Computed values

crystal; system; method; remark; result
bare W(110) slab; "Ta atom (in Cl4Ta; bonded to 4 Cl, and to 4 W of the surface) of reacted TaCl5 (split into Cl4Ta (on W) and Cl (on W)), coverage 0.88 per nm²"; r²SCAN+rVV10; other products may be lower; "shortest bond length Ta-Cl 2.30 Å; longest bond length Ta-Cl 2.46 Å; shortest bond length Ta-W (to the surface) 2.64 Å; longest bond length Ta-W (to the surface) 3.12 Å; height above the adsorbate-free surface's top heavy atom 2.3 Å"
reaction AcOH(g) + e⁻ → CH3CO⁺(g) + OH(g) + 2e⁻; parent molecule: acetic acid; r²SCAN-D4//ωB97X-D3(BJ); -; thermochemical threshold energy at 0 K 11.59 eV